compound  space group  case  method  remark  result
gaseous AlFCl2  -  name: dichlorofluoroaluminium  ωB97M-V//ωB97X-D3(BJ)  -  energy of the relaxed cation relative to the cation at the neutral geometry -0.60 eV; E(anion//anion) − E(anion//neutral) -1.03 eV
clean Si0.25Ge0.75(001)-2×1  -  band of the antisymmetric Si-H stretch of SiH2 bonded to two Si (one mode per cell) at the reacting site after the step Si2H6(g) → Si2H5* + H* (at the two atoms of one dimer (bare Si and bare Si)), 2.5 nm² cell  r2SCAN+rVV10  the product may have lower forms  harmonic normal-mode frequency 2190 cm⁻¹; Morse-corrected vibrational frequency 2113 cm⁻¹; vibrational wavenumber in the harmonic approximation with hydrogen exchanged for deuterium 1583 cm⁻¹
amorphous multicomponent oxide with In, Ga and Zn cations in a mole ratio of 4:1:1  -  O atom (of a hydroxyl; neighbours In at 2.20 Å (which has 6 O), Zn at 2.23 Å (4 O), In at 2.33 Å (6 O); H at 0.974 Å; 0.97 Å from the defect) at interstitial H (charge +1; as a hydroxyl; nearest metals In at 2.6 Å, Zn at 2.6 Å, In at 2.7 Å, In at 2.8 Å and Ga at 3.2 Å), 1 eV broadening, energy scale calibrated to ZnO's measured peak  r2SCAN with a full core hole  not checked against measurements; a learned potential made the glass  cross section at the 1st of 3 maxima in the O K-edge NEXAFS spectrum 1.56 Mb; O K-edge XANES peak height (absolute cross section, 2nd of 3 peaks) 0.74 Mb; oxygen K-edge X-ray absorption cross section at peak 3 of 3 0.42 Mb
copper (Cu)  Fm-3m  crystal surface cut parallel to the (3 3 -1) plane, unreconstructed, vicinal to (110)  LDA on rescaled PBEsol geometries  not checked against measurements  γ<sub>surf</sub> 2.04 J/m²
ligand substitution [Fe(CN)(H<sub>2</sub>O)<sub>5</sub>]⁺ + CN⁻ → [Fe(CN)<sub>2</sub>(H<sub>2</sub>O)<sub>4</sub>] + H<sub>2</sub>O in aqueous solution  -  ligand, in any protonation state: cyanide  PBE0-D3(BJ)/SMD//B3LYP-D4 with 12 explicit outer waters  the same calculation in ωB97M-V/SMD missed its lab check; the method's mean absolute error on like measurements is 2.2 log units  log10 of the association constant at 25 °C 6.1
Si(111):Cl with a single Cl on every topmost Si atom  -  surface Cl atom (bonded to Al of the adsorbate; 3.0 Å above the adsorbate-free surface's top heavy atom) beside reacted AlMe3 (split into C2H6AlCl (with Cl from the slab, with no bond to the surface) and CH3 (on Si)), coverage 0.87 per nm²  r2SCAN+rVV10  other products may be lower  Cl–Al bond length to the adsorbate 2.12 Å
bare Ru(0001)  -  reaction [C6H17N2Si]* + CoCp(CO)2 → [C6H17N2Si]Co(C5H5)(CO)* + CO (CoCp(CO)2 = dicarbonyl(cyclopentadienyl)cobalt) at a full inhibitor layer of bis(dimethylamino)dimethylsilane (bound by SiMe2(NMe2)2 → SiC6H17N2* + ½ H2; 1.9 per nm²), 1.57 nm² cell, gas at 10 Pa  transition-state theory on rev-vdW-DF2//r2SCAN+rVV10  not checked against measurements; its electronic state is in doubt; with estimated vibrations  log10 of the net rate per site in s⁻¹ at 150 °C, ignoring competing reactions -19.8; log10 of the net rate per site in s⁻¹ at 250 °C, ignoring competing reactions -16.3; log10 of the net rate per site in s⁻¹ at 350 °C, ignoring competing reactions -13.9
bare W(110) vs. amorphous Si<sub>3</sub>N<sub>4</sub>, NH<sub>2</sub> and NH densities 4.3 and 4.3 nm⁻²  -  initial uptake of MoCl5 after the inhibitor thiophene (100 Pa; a full layer wherever it stays), precursor at 10 Pa  transition-state theory on r2SCAN+rVV10 (no better than guessing on published processes)  this method missed its lab check on sticking probabilities; first steps on ideal surfaces, not a film's selectivity; one patch of a glass that a learned potential made; the limits are for a further step that takes 1 s or no time; the slab has a lower form; this approach missed its lab check on selectivity; uptake on Si3N4 may be too high; uptake on W(110) is rough  lower bound on the base-10 logarithm of the uptake rate on W(110) relative to Si<sub>3</sub>N<sub>4</sub> at 400 °C -3.3; lower bound on the base-10 logarithm of the uptake rate on W(110) relative to Si<sub>3</sub>N<sub>4</sub> at 550 °C -5.4; upper limit of log10 of the uptake rate on W(110) over that on Si<sub>3</sub>N<sub>4</sub> at 400 °C 0.1; upper limit of log10 of the uptake rate on W(110) over that on Si<sub>3</sub>N<sub>4</sub> at 550 °C 0.5
zinc-blende aluminum arsenide  -  Li-for-Al substitution, in the growth that favours it most, with chemical potentials relative to the elements of -1.14 eV for Li and -1.23 eV for Al  r2SCAN with HSE06 band edges  not checked against measurements  defect formation energy at the valence band maximum (q = -2) 3.54 eV; midgap formation energy 1.45 eV
hydroxylated m-ZrO<sub>2</sub>(-111) slab carrying 4.5 bridging OH per nm²  -  inhibitor layer of pyridine (bound by pyridine → pyridine*), 1.33 nm² cell  rev-vdW-DF2//r2SCAN+rVV10  r2SCAN+rVV10 missed its lab check on layers' densities and losses; this layer may not form  coverage at saturation, defined by site exhaustion or by further molecules gaining over 0.5 eV less than the first 3.8 molecules per nm²
PF2 adsorbed on Mo(110)  -  -  RPBE//rev-vdW-DF2  the same calculation in rev-vdW-DF2 missed its lab check  E<sub>form</sub> (ref. HF(g), PH<sub>3</sub>(g), H<sub>2</sub>(g)) -1.94 eV
reaction Ir(cyclo[CCHCHCHCH])* → Ir* + cyclo[CCHCHCHCH]* on Si-terminated IrSi(011) (axes b < a < c)  -  -  rev-vdW-DF2  this method missed its lab check; the saddle has no imaginary mode on a rigid slab  E<sub>a</sub> from the adsorbed reactant 1.57 eV